DFT results

## 2×1-reconstructed (100) face of silicon with one hydrogen atom chemisorbed on every dimer atom, band of the wag of CH2 bonded to two C (one mode per cell) at the reacting site after the step Si-H* + Si(nPr)(OMe)3 → Si-Si(nPr)(OMe)2* + MeOH, 1.2 nm² supercell
PBEsol results
remark: not checked against measurements; the product may have lower forms
infrared intensity (per cell, field normal to the surface): 1.5 km/mol